DFT-PBE gives a neutral Te vacancy (next to 3 Bi and 3 Sn) in a sheet of SnBiSbTe4 (28-atom cell, from the pure elements) a defect formation enthalpy ΔHf of 1.83 eV.
DFT (LDA) gives a neutral Te vacancy in PbCdSeTe (R3m, no. 160) (28-atom supercell, referenced to the pure elements) a defect formation enthalpy ΔHf of 1.67 eV.
DFT-PBE gives a neutral H interstitial in LiBeAs (P4/nmm) (48-atom cell, from the pure elements) a defect formation enthalpy ΔHf of 1.64 eV.
LAK predicts that a neutral Si vacancy in chalcopyrite BeSiN₂ (I4̄2d, no. 122) (32-atom supercell, referenced to the pure elements) (remark: doubtful: it includes the strain energy of another functional's geometry) has a defect formation enthalpy ΔHf of 9.35 eV.
DFT-r2SCAN predicts that a neutral Ga vacancy (site 1 of 3) in GaAlAs2 (P3m1) (36-atom cell, from the pure elements) (remark: doubtful) has a defect formation enthalpy ΔHf of 3.90 eV.
DFT-PBEsol gives neutral H at an interstitial site in Al₂NP (R3m, no. 160) (28-atom supercell, referenced to the pure elements) a defect formation enthalpy ΔHf of 0.65 eV.
DFT-r2SCAN predicts that a neutral N vacancy (next to 4 Hf and 2 Ti) in HfTi₂N₃ (I4/mmm, no. 139) (30-atom supercell, referenced to the pure elements) has a defect formation enthalpy ΔHf of 3.75 eV.
PET-OMat-S (machine-learned potential) predicts that a neutral La vacancy (8-fold site) in La2Sb (I4/mmm) (30-atom cell, Sb-rich) has a defect formation enthalpy ΔHf of -0.98 eV.
SevenNet-0+D3(BJ) (machine-learned potential) gives a neutral Nb interstitial in ilmenite-type LiNbO3 (R-3) (40-atom cell, from the pure elements) a defect formation enthalpy ΔHf of 1.02 eV.
DFT (LDA) gives a neutral W vacancy in tetragonal WSi₂ (I4/mmm, no. 139) (27-atom cell, W-rich growth conditions) a defect formation enthalpy ΔHf of 3.42 eV.
DFT-PBE predicts that a neutral C vacancy (site 1 of 5) in Al₄HfZrC₅ (R3m, no. 160) (33-atom supercell, referenced to the pure elements) has a defect formation enthalpy ΔHf of 0.82 eV.
DFT-r2SCAN gives a neutral Hf vacancy in HfCoNiSi₂ (C2/m, no. 12) (30-atom supercell, referenced to the pure elements) a defect formation enthalpy ΔHf of 3.80 eV.
PET-OMAD-S (machine-learned potential) gives a neutral In vacancy (site 3 of 4) in In4GaAlAs6 (P1) (24-atom cell, from the pure elements) a defect formation enthalpy ΔHf of 3.12 eV.
DFT-PBE gives a neutral S vacancy in Na₂ZnS₂ (Ibam, no. 72) (30-atom supercell, referenced to the pure elements) a defect formation enthalpy ΔHf of 2.92 eV.
DFT-PBE predicts that a neutral Cd vacancy (site 1 of 4) in MgCd₄STe₄ (Cm, no. 8) (30-atom supercell, referenced to the pure elements) (remark: doubtful) has a defect formation enthalpy ΔHf of 2.84 eV.
DFT-PBEsol gives a neutral O vacancy (next to 2 Hf and 1 Sn) in HfSnO4 (Cmmm) (24-atom cell, from the pure elements) a defect formation enthalpy ΔHf of 4.83 eV.
PBE+D3(BJ) gives a neutral Se vacancy (site 1 of 4) in NbW₃Se₈ (Pmm2, no. 25) (24-atom supercell, referenced to the pure elements) a defect formation enthalpy ΔHf of 3.40 eV.
DFT (LDA) predicts that the neutral Bi self-interstitial in hexagonal Na₃Bi (P6₃/mmc, no. 194) (24-atom cell, Bi-rich growth conditions) (remark: doubtful: it includes the strain energy of another functional's geometry) has a defect formation enthalpy ΔHf of 0.05 eV.
MS2 predicts that a neutral As interstitial in Ga4AlAs5 (Cm) (30-atom cell, from the pure elements) (remark: doubtful: it includes the strain energy of another functional's geometry) has a defect formation enthalpy ΔHf of 3.75 eV.
DFT-PBE gives a neutral As vacancy in Sr2TlAsI2 (P-6m2) (under +0.75% of biaxial strain in the (0001) plane (on the ordered crystal's own axes), 24-atom cell, from the pure elements) a defect formation enthalpy ΔHf of 2.08 eV.
DFT-PBE gives the neutral Ti self-interstitial in Ti (Fm3̄m, no. 225) (27-atom supercell, referenced to the pure elements) (remark: doubtful: it includes the strain energy of another functional's geometry) a defect formation enthalpy ΔHf of 3.57 eV.
DFT-PBEsol predicts that a neutral Cr vacancy in B20 CrSi (32-atom cell, Si-rich growth conditions) has a defect formation enthalpy ΔHf of 1.00 eV.
DFT (LDA) gives the neutral C self-interstitial in Ti₃WCN (Imm2, no. 44) (30-atom supercell, referenced to the pure elements) (remark: doubtful: it includes the strain energy of another functional's geometry) a defect formation enthalpy ΔHf of -1.86 eV.
PET-OMAD-S+D3(BJ) (machine-learned potential) predicts that a neutral In-on-Ag antisite in chalcopyrite AgInSe₂ (I4̄2d, no. 122) (32-atom supercell, referenced to the pure elements) has a defect formation enthalpy ΔHf of 0.37 eV.